| Formula | Symmetry | System | Functional | Remark | Result | measured |
|---|---|---|---|---|---|---|
| RhAg₂Zn₅ | I4/mmm, No. 139 | - | DFT-r2SCAN | - | mean atomic volume 15 Å3/atom | - |
| Ca2RuAlO6 | Fm-3m | - | PBEsol+DMFT | not the ground state | calculated band-gap energy 0.9 eV | - |
| RhPt | - | slab model of the (101̄1) surface, t_film ≈ 9 Å, surface ∥ parent {533}_cubic | mBEEF | - | E_vac − E_F 5.4 eV | - |
| CsBaIrH6 | F-43m | - | DFT-HSE06 | - | calculated lowest direct band-gap energy E_dir 4.239 eV | - |
| ZrTi₂Nb₆ | C2/m, No. 12 | (001) slab, film 14.0 angstroms in thickness | r2SCAN+SOC | - | E_vac − E_F 4.5 eV | - |
| HfPt₂Cu | I4/mmm, No. 139 | (100) slab, film 4.0 angstroms in thickness | DFT-PBEsol | - | surface energy 2.4 J/m² | - |
| Sc₃Zn₂Ga | P3̄m1, No. 164 | (112̄0) slab, film 9.3 angstroms in thickness | DFT-PBEsol | - | surface energy 1.5 J/m² | - |
| In4N2PAs | P1 | O substituting for N (site 1 of 2), 1 in 8 | vdW-DF-cx | - | electronic DOS in a window of about ±0.4 eV centered on the Fermi energy 0.124 states/eV per atom | - |
| ScInCrF6 | C2 | - | DFT-r2SCAN | - | maximum local spin moment 3.296 μB | - |
| In₂Ga₂AsSb₃ | P3m1, No. 156 | (112̄0) slab, film 4.4 angstroms in thickness | DFT (LDA) | - | electron affinity (EA) 3.9 eV | - |
| Sc₄AgAl₃ | Pmmm, No. 47 | neutral Al-on-Sc antisite defect (AlSc) (next to 4 Ag and 4 Al), supercell size: 32 atoms, reference: pure elements | r2SCAN+SOC | doubtful: it includes the strain energy of another functional's geometry | defect formation energy 0.7 eV | - |
| Ca₃PtNi₈ | R3̄m, No. 166 | Ba dopant on a Ca site (BaCa) (20-fold site), substitution level 1/9 | DFT-r2SCAN | - | unit-cell edge length a 5.010 angstrom; length of lattice vector c 24.64 angstrom; average bond length at the dopant site (20 nearest neighbors) 3.154 angstrom; lattice volume change on a per-atom basis 1.612 % | - |
| NiAlS₂ | I4̄2d, No. 122 | - | DFT-HSE06 | - | formation energy -1.0 eV atom⁻¹ | - |
| MgV₂Cl₆ | C2/m, No. 12 | nanosheet, 1L | DFT-r2SCAN | not the ground state; doubtful | harmonic mean of the directional hole effective masses 4.196 m₀ | - |
| Fe₃Al | Fm3̄m, No. 225 | Pt dopant on a Fe site (PtFe) (next to 4 Al and 4 Fe), 16.7% Pt-doped | PBEsol+DMFT | - | highest long-lived on-site d-electron moment in the paramagnetic (PM) phase 2.421 μB; maximum instantaneous local moment of a d shell 2.678 μB | - |
| UBC | Cmcm, No. 63 | neutral H in an interstitial position (Hᵢ), 24-atom host supercell | PBEsol+SOC | - | electronic DOS in a window of about ±0.4 eV centered on the Fermi energy 1.333 states/eV per atom | - |
| TmHg | Pm3̄m, No. 221 | (110) slab, film 10.4 angstroms in thickness | DFT-PBEsol | - | total magnetic moment per atom 0.6 μB per atom | - |
| ZrRh5Si | P4/mmm | - | LAK | - | electronic DOS in a window of about ±0.4 eV centered on the Fermi energy 0.747 states/eV per atom | - |
| Ca₆Pd₂Ge | P6̄2m, No. 189 | (101̄0) slab, film 13.4 angstroms in thickness | optB88-vdW | - | E_vac − E_F 2.6 eV | - |
| ZnO | P3m1 | Cd substituting for Zn (site 6 of 6), 1 in 18 | DFT-PBEsol | - | calculated widest band gap in the vicinity of the Fermi level 0.524 eV; calculated occupied-unoccupied gap 0.524 eV | undoped ZnO (P63mc): band gap = 3.44 eV (0 K) |
| LaYbSe₂S | Cmc2₁, No. 36 | - | SOGGA | doubtful | ε_s 20 | - |
| Hf₂TiNbN₄ | R3m, No. 160 | (112̄0) slab, film 6.2 angstroms in thickness | DFT-PBEsol | - | E_vac − E_F 3.4 eV | - |
| CaIrGa₄ | Pmma, No. 51 | - | DFT-PBEsol | - | bulk modulus K 89 GPa | - |
| C15 LuRh2 | Fd-3m | neutral Lu vacancy, 24-atom cell | DFT-r2SCAN | - | electronic DOS in a window of about ±0.4 eV centered on the Fermi energy 0.740 states/eV per atom | - |
| Na₃TeH | P6₃/mmc, No. 194 | As dopant on a Te site (AsTe), substitution level 1/6 | DFT-r2SCAN | - | total magnetic moment per cell 1 μB; maximum local spin moment 0.318 μB | - |
| Au₃Ag₃Al₂ | P6̄2m, No. 189 | (101̄0) slab, film 18.8 angstroms in thickness | DFT (LDA) | doubtful: it includes the strain energy of another functional's geometry | surface energy 1.6 J/m² | - |
| MgMn₂Rh₃ | P4/mmm, No. 123 | - | r2SCAN+rVV10 | doubtful: it includes the strain energy of another functional's geometry | formation energy -0.4 eV atom⁻¹ | - |
| Sc₄InGa | Amm2, No. 38 | - | DFT-HSE06 | - | mean atomic volume 22 Å3/atom | - |
| MoNiP | Pnma, No. 62 | Cr dopant on a Mo site (CrMo), substitution level 1/8 | r2SCAN-L | - | electronic DOS in a window of about ±0.4 eV centered on the Fermi energy 0.717 states/eV per atom; spin polarization near the Fermi level 4.33 %; total magnetic moment per cell 3.635 μB; maximum local spin moment 2.737 μB | - |
| ZnAg₅Nb₂S₈ | P1, No. 1 | dopants close together | r2SCAN+D3(BJ)-ATM | doubtful: it includes the strain energy of another functional's geometry | pair interaction energy (negative = attractive) 0.102 eV | - |
| InGa₄Te₇ | Pmn2₁, No. 31 | - | DFT-HSE06 | doubtful: a missing or small moment may come from starting with too little spin, or none | calculated occupied-unoccupied gap 0.000 eV | - |
| Zr₆PdTe₂ | P6̄2m, No. 189 | (101̄0) slab, film 13.3 angstroms in thickness | DFT-HSE06 | - | calculated band-gap energy 0.0 eV | - |